Computed values

Compound	Method	Absolute value of the TS imaginary frequency [1/cm]	dTS(C-H), breaking bond [Å]	dTS(Hf-N), breaking bond [Å]	Length of the incipient Hf-H bond at the first-order saddle point [Å]
gas-phase reaction Hf(NEtMe)(OMe)3 → HfH(OMe)3 + MeN=CHMe	PBE0-D3(BJ)	201	1.943	2.389	1.931